Calculated properties

bilayer of α-In2Se3 (fourfold side down) sliding from AbBcA BcCaB to AbBcA CaAbC stacking, site letters run upward through the stack, cations lowercase and anions uppercase
functional: r2SCAN+rVV10
remark: a layer's own planes slip at some shifts, so it may keep its form only by symmetry
unit-cell parameter frozen at the single-layer value: 4.028 Å

5-layer stack of WSe2 in AbA CaC BcB CaC AbA stacking, site letters run upward through the stack, cations lowercase and anions uppercase
functional: rev-vdW-DF2
remark: not checked against measurements
unit-cell parameter frozen at the single-layer value: 3.299 Å
E$_b$ per interface: 22.47 meV Å⁻²
dipole potential step (upper vacuum relative to lower vacuum): 0.0 mV
out-of-plane polarization P_2D (positive upward): 0.000 pC/m

multilayer MoS$_2$ (layers: 5, stacking: AbA CaC AcA CbC BcB), site letters run upward through the stack, cations lowercase and anions uppercase
functional: LDA
remark: not checked against measurements
unit-cell parameter frozen at the single-layer value: 3.120 Å
dipole potential step (upper vacuum relative to lower vacuum): 0.6 mV
out-of-plane polarization P_2D (positive upward): 0.005 pC/m

5-layer stack of BN in Ab Bc Ab Bc Cb stacking, site letters run upward through the stack, cations lowercase and anions uppercase
functional: optB86b-vdW
remark: not checked against measurements
unit-cell parameter frozen at the single-layer value: 2.510 Å
E$_b$ per interface: 25.49 meV Å⁻²
dipole potential step (upper vacuum relative to lower vacuum): 143.6 mV
out-of-plane polarization P_2D (positive upward): 1.271 pC/m

MoSe$_2$ (bottom)/MoSe$_2$ (middle)/WSe$_2$ (top) in AbA CaC AbA registry, bottom-up stacking notation, uppercase anions, strained into a commensurate 1×1 cell
functional: LDA
remark: not checked against measurements
a: 3.247 Å
dipole potential step (upper vacuum relative to lower vacuum): 47.5 mV
out-of-plane polarization P_2D (positive upward): 0.421 pC/m

a 4-layer stack of H-MoTe2 in AbA CaC AbA BcB stacking, sites lettered from the bottom, anions in capitals
functional: LDA
remark: not checked against measurements
unit-cell parameter frozen at the single-layer value: 3.465 Å
dipole potential step (upper vacuum relative to lower vacuum): -69.3 mV
out-of-plane polarization P_2D (positive upward): -0.614 pC/m

a 5-layer stack of WS2 in AbA BcB CbC BcB CbC stacking, sites lettered from the bottom, anions in capitals
functional: r2SCAN+rVV10
unit-cell parameter frozen at the single-layer value: 3.173 Å

an antiparallel bilayer of SnS2 sliding from AbC AcB to AbC BaC stacking, under a vertical pressure of 1 GPa, sites lettered from the bottom, anions in capitals
functional: r2SCAN+rVV10
remark: not checked against measurements
unit-cell parameter frozen at the single-layer value: 3.655 Å
Δ(V$_{vac}$,top − V$_{vac}$,bottom): -28.3 mV
switchable 2D polarization (half the absolute change in out-of-plane dipole moment per unit area): 0.125 pC/m
barrier height along the sliding path: 25.48 meV per unit cell
interlayer sliding barrier per unit area: 2.203 meV Å⁻²
maximum shear stress along the interlayer sliding path: 527 MPa

few-layer MoSe$_2$ (8 layers, stacked AbA/BcB/CaC/AbA/BcB/CaC/AbA/BcB), site letters run upward through the stack, cations lowercase and anions uppercase
functional: LDA
remark: not checked against measurements
unit-cell parameter frozen at the single-layer value: 3.244 Å
dipole potential step (upper vacuum relative to lower vacuum): -483.7 mV
out-of-plane polarization P_2D (positive upward): -4.283 pC/m

3-layer stack of GaS in AbbA CaaC AbbA stacking, site letters run upward through the stack, cations lowercase and anions uppercase
functional: r2SCAN+rVV10
unit-cell parameter frozen at the single-layer value: 3.576 Å

an α-In2Se3-type monolayer of In2S3, at -2% biaxial strain, relaxed from a polar start, fourfold metal below and sixfold above
functional: r²SCAN
remark: not checked against measurements; another form is lower than the polar one
a: 3.811 Å
thickness between the outermost atomic planes: 6.45 Å
height of the middle anion above the metals' mean: 0.365 Å
out-of-plane polarization P_2D (positive upward): -14.67 pC/m
out-of-plane electrostatic potential difference Δφ, vacuum above minus below: -1.657 V
mean in-plane 2D stress (positive if tensile): -2.56 N/m

antiparallel bilayer ZrSe$_2$ sliding from AbC AcB to AbC BaC stacking, ε$_{xx}$ = ε$_{yy}$ = +2%, atomic planes listed from the bottom, A/B/C for anions and a/b/c for cations
functional: optB86b-vdW
remark: not checked against measurements
unit-cell parameter frozen at the single-layer value for the imposed strain: 3.838 Å
Δ(V$_{vac}$,top − V$_{vac}$,bottom): -139.4 mV
switchable 2D polarization (half the absolute change in out-of-plane dipole moment per unit area): 0.617 pC/m
single-layer 2D elastic constant C$_{11}$: 60.0 N/m
single-layer 2D elastic constant C$_{12}$: 9.2 N/m

bilayer of H-WSTe (Te-W-S from the bottom) on WSe2 sliding from AbA BaB to AbA CbC stacking, bottom-up stacking notation, uppercase anions, strained into a commensurate 1×1 cell
functional: optB86b-vdW
remark: not checked against measurements
a: 3.320 Å
Δ(V$_{vac}$,top − V$_{vac}$,bottom): 23.4 mV
switchable 2D polarization (half the absolute change in out-of-plane dipole moment per unit area): 0.103 pC/m

4-layer stack of InSe in AbbA CaaC AccA CbbC stacking, site letters run upward through the stack, cations lowercase and anions uppercase
functional: rev-vdW-DF2
remark: not checked against measurements
unit-cell parameter frozen at the single-layer value: 4.035 Å
E$_b$ per interface: 15.74 meV Å⁻²
dipole potential step (upper vacuum relative to lower vacuum): 0.0 mV
out-of-plane polarization P_2D (positive upward): 0.000 pC/m

a bilayer of α-In2Se3-type Ga2Se3 (fourfold side down) sliding from AbBcA BcCaB to AbBcA CaAbC stacking, sites lettered from the bottom, anions in capitals
functional: LDA
remark: not checked against measurements
unit-cell parameter frozen at the single-layer value: 3.736 Å

antiparallel bilayer of MoSi2N4 sliding from AbBcBbA BaAcAaB to AbBcBbA CbBaBbC stacking, site letters run upward through the stack, cations lowercase and anions uppercase
functional: r2SCAN+rVV10
unit-cell parameter frozen at the single-layer value: 2.891 Å

parallel bilayer of HfS2 sliding from AbC AbC to AbC BcA stacking, site letters run upward through the stack, cations lowercase and anions uppercase
functional: optB86b-vdW
remark: not checked against measurements
unit-cell parameter frozen at the single-layer value: 3.612 Å